Computed values

bare (0001) face of cobalt, reaction Hf(NMe2)4 → C8H23HfN4* + H* (by C-H scission; Hf(NMe2)4 = tetrakis(dimethylamido)hafnium) at a full inhibitor layer of ethanol (bound by EtOH → C2H5O* + ½ H2; 5.4 per nm²), 1.47 nm² cell | optB88-vdW//r²SCAN+rVV10 (remark: not checked against measurements; the inhibitors move aside, over an unknown barrier) | ΔE<sub>rxn</sub> (separated reactants → adsorbed products) 0.75 eV
NH* + O* → OH* + N* on Ru(10-11) | optB88-vdW//rev-vdW-DF2 (remark: not checked against measurements) | reaction energy E<sub>rxn</sub>, non-interacting separate adsorbates 0.58 eV
Si0.5Ge0.5(100)-(2×1), with one Cl on each dimer atom, etch step (*Si)2(*SiCl)GeCl + Cl(g) → Ge-Cl-Si, with the radical bridging the two atoms whose bond has parted (Cl• breaking the Ge-Si dimer bond, from the Ge side), at a site where one Ge atom starts bonded to Cl at 2.16, Si at 2.40, Si at 2.41, Si at 2.46 Å, 1.22 nm² cell | HSE06-D3(BJ)//r²SCAN+rVV10 (remark: not checked against measurements; its electronic state is in doubt; one random arrangement of the alloy; other bonds change too; without the halogen atom's spin-orbit coupling) | reaction energy referenced to the separated reactants -1.40 eV
decomposition of adsorbed COOH to adsorbed CO and adsorbed OH on the Mo(321) surface | r²SCAN+rVV10//rev-vdW-DF2 (remark: not checked against measurements) | reaction energy E<sub>rxn</sub>, non-interacting separate adsorbates -1.75 eV
C<sub>2</sub>H<sub>5</sub>(ads) → CH<sub>3</sub>CH(ads) + H(ads) on the Cu(111) surface | r²SCAN+rVV10//rev-vdW-DF2 (remark: not checked against measurements) | reaction energy E<sub>rxn</sub>, non-interacting separate adsorbates 0.53 eV
bare (110) face of tungsten, reaction HfCp(NMe2)3 → C11H22HfN3* + H* (by C-H scission; HfCp(NMe2)3 = (cyclopentadienyl)tris(dimethylamido)hafnium) at a full inhibitor layer of acetylacetone (enol) (bound by Hacac → C5H7O2* + ½ H2; 2.7 per nm²), 1.48 nm² cell | r²SCAN+rVV10 (remark: not checked against measurements; a product has no bond to the surface, and might desorb) | ΔE<sub>rxn</sub> (separated reactants → adsorbed products) 0.38 eV
amorphous HfO2 with 6.7 OH per nm², reaction BuSH → SBu* + H* (by S-H scission; BuSH = butanethiol), 1.19 nm² cell | ωB97M-V//r²SCAN+rVV10 (remark: not checked against measurements; one patch of a glass that a learned potential made; the product is barely a minimum) | ΔE<sub>rxn</sub> (separated reactants → adsorbed products) -0.77 eV
amorphous Al<sub>2</sub>O<sub>3</sub> surface with an OH density of 7.2 nm⁻², reaction O-H* + RuCpEt(CO)2 → O-Ru(C5H5)(CO)2* + C2H6 (RuCpEt(CO)2 = dicarbonyl(cyclopentadienyl)(ethyl)ruthenium), 1.11 nm² cell | ωB97M-V//r²SCAN+rVV10 (remark: not checked against measurements; one patch of a glass that a learned potential made; the slab has a lower form) | ΔE<sub>rxn</sub> (separated reactants → adsorbed products) -1.17 eV | ΔE<sub>r</sub> for non-interacting reactants going to non-interacting products -0.94 eV | ΔE<sub>des</sub> (gaseous product) 0.23 eV
β-Si<sub>3</sub>N<sub>4</sub>(0001) with surface group densities of 6.0 nm⁻² (OH) and 6.0 nm⁻² (NH), reaction O-H* + HfI4 → O-HfI3* + HI, 1.50 nm² cell | r²SCAN+rVV10 (remark: not checked against measurements; the slab has a lower form) | ΔE<sub>rxn</sub> (separated reactants → adsorbed products) -0.76 eV | ΔE<sub>r</sub> for non-interacting reactants going to non-interacting products -0.33 eV | ΔE<sub>des</sub> (gaseous product) 0.43 eV
TiH(NH<sub>2</sub>)F* → TiHF* + NH<sub>2</sub>* on N/Ti-terminated TiN(100) | optB88-vdW//rev-vdW-DF2 (remark: this method puts whole depositions too far uphill) | reaction energy E<sub>rxn</sub>, non-interacting separate adsorbates 1.39 eV
formation of cyclo[C(CH<sub>3</sub>)CH<sub>2</sub>CH<sub>2</sub>CHCH]* and H* from cyclo[C(CH<sub>3</sub>)CH<sub>2</sub>CH<sub>2</sub>CH<sub>2</sub>CH]* on the Ir(211) facet | optB88-vdW//rev-vdW-DF2 (remark: not checked against measurements) | reaction energy E<sub>rxn</sub>, non-interacting separate adsorbates -0.60 eV
F atom transfer from adsorbed MoF<sub>5</sub> to the Si-terminated Mo<sub>5</sub>Si<sub>3</sub>(110) surface, leaving MoF<sub>4</sub>* | r²SCAN+rVV10//rev-vdW-DF2 (remark: this method puts whole depositions too far uphill) | reaction energy E<sub>rxn</sub>, non-interacting separate adsorbates -0.06 eV
the reaction MoI2* + H* → MoI* + HI* on Si-terminated tetragonal MoSi2(112) | optB88-vdW//rev-vdW-DF2 (remark: this method puts whole depositions too far uphill) | reaction energy E<sub>rxn</sub>, non-interacting separate adsorbates 1.90 eV
the reaction CH3NH* → CH3* + NH* on Si/Ti-terminated C54-TiSi2(131) (axes a < b < c) | optB88-vdW//rev-vdW-DF2 (remark: not checked against measurements) | reaction energy E<sub>rxn</sub>, non-interacting separate adsorbates -0.91 eV
amorphous Ta<sub>2</sub>O<sub>5</sub> surface with an OH density of 4.7 nm⁻², reaction O-H* + Hf(NMe2)4 → O-Hf(NMe2)3* + HNMe2 (Hf(NMe2)4 = tetrakis(dimethylamido)hafnium) at a full inhibitor layer of acetic acid (bound by AcOH + OH* → C2H3O2* + H2O; 3.9 per nm²), less one molecule per cell,, 1.27 nm² cell | rev-vdW-DF2//r²SCAN+rVV10 (remark: not checked against measurements; one patch of a glass that a learned potential made; the slab has a lower form) | ΔE<sub>rxn</sub> (separated reactants → adsorbed products) -1.97 eV
SiHI<sub>2</sub>* → SiI<sub>2</sub>* + H* step on the Si-terminated PtSi(011) slab (axes b < a < c) | r²SCAN+rVV10//rev-vdW-DF2 (remark: not checked against measurements) | reaction energy E<sub>rxn</sub>, non-interacting separate adsorbates -0.38 eV